DFT results

Formula, Symmetry, System, Method, Result
Sr3La4O9, Cc, (22-1) surface, r2SCAN, surface energy γ 0.9 J m⁻²
CuBe₂GaTe₄ (copper beryllium gallium telluride), "I4̄, tetragonal", -, r2SCAN, E_f -0.4 eV per atom